Simulation summary

Formula	Method	Remark	Thermochemical threshold energy at 0 K [eV]
gas-phase dissociative ionization e⁻ + InH(NMe2)2 → InH(NMe2) + NMe2⁺ (rearranged) + 2 e⁻	PBE0-D3(BJ)//ωB97X-D3(BJ)	not checked against measurements	8.22